Calculated properties

With DFT (PBEsol), we obtain for adsorbed atomic F on the (100) surface of Cu (Fm-3m) (unreconstructed, with the step along [011], on the vicinal (9 -1 1) surface with terraces 11.4 Å wide, one F per 7.6 Å of step, with F at the step, bonded to 2 Cu of the step's edge) (remark: converged only to about 0.04 eV) a change in the work function from the clean surface's of 0.50 eV.
Calculations on the In impurity on the (0001) surface of Ru (P63/mmc) ((01-19) vicinal, no reconstruction, average terrace width 10.5 Å, alternating A/B steps, first-layer In_Ru at the base of step B (close-packed, triangular microfacet), 1 In/8.1 Å of step) with DFT (PBEsol) (remark: converged only to about 0.04 eV) yield a change in the work function from the clean surface's of -0.01 eV.